{"formula": "freestanding (110)-oriented tetragonal HfO2 (P42/nmc) thin film with a thickness of 6 cation layers", "case": "orientation referred to a 3.6 Å × 3.6 Å × 5.2 Å cell, in-plane strain εxx = εyy = +3%, uncovered faces, symmetry kept fixed", "xc": "r²SCAN+rVV10", "remark": "not checked against measurements", "σxx of the identically strained bulk (x ∥ 5.19 Å in-plane lattice vector, tensile > 0) [GPa]": 14.14, "bulk in-plane stress normal to the 5.19 Å cell axis at the film's strain (negative if compressive) [GPa]": 9.07, "bulk shear stress magnitude τ at the same strain (in-plane, along the 5.19 Å cell edge) [GPa]": 0.00}